First-principles data

HCO adsorbed on Si-terminated ZrSi2(021) (axes c < a < b) by rev-vdW-DF2 → adsorbate net charge from Bader charge analysis -1.12 e, adsorbate-induced work function change, one adsorbate per 0.92 nm² -0.04 eV, maximum harmonic vibrational wavenumber of the adsorbate 2878 cm-1
wurtzite aluminum nitride, sulfur-boron pair (S_N–B_Al), charge 0, spin 1/2, about Cs symmetry, nucleus: Al with 4 N at 1.90 to 1.93 Å, 3.12 Å from the atom with the most spin, mean of 2 alike by PBEsol on HSE06 geometries (remark: this charge is never the stable one) → site spin magnetisation (Voronoi-cell integration) 0.017 electrons